First-principles data

PBE run on S4TaW, 2D sheet, -0.75% uniaxial strain in its plane, at right angles to a shortest lattice vector finished: calculated band gap = 0.00 eV
PBEsol run on InKO6Sn2 (space group #123) finished: volume = 13.1 Å³ per atom
r2SCAN run on SnSi6C3 (space group Cm), at 9 GPa finished: density of states within about 0.2 eV of the Fermi level = 0.186 states/eV per atom
PBEsol run on Cd2SSe (space group P3m1), +1.5% biaxial strain in the (11-20) plane finished: calculated band gap = 0.50 eV
PBE run on AlInO3 (space group #161) finished: elastic Debye temperature = 599.9 K
MACE-MPA-0 (machine-learned potential) run on MgPbSn2O6 (space group R3) finished: elastic constant C44 = 33.66 GPa, Poisson's ratio (Hill average) = 0.312, longitudinal speed of sound in a polycrystal = 4.926 km/s, transverse speed of sound in a polycrystal = 2.574 km/s, elastic Debye temperature = 361.3 K
PBEsol run on Hg6LuY (space group #166) finished: density = 13.79 g/cm³, mean distance to the nearest neighbour = 3.035 Å, lattice constant a = 4.998 Å, lattice constant c = 24.51 Å, mean distance from the Hg site to its first shell of neighbours = 3.151 Å
GFN1-xTB (tight binding) run on Ga3O6Sc (space group #146) (remark: without LO-TO splitting) finished: highest zone-center phonon frequency = 591 cm⁻¹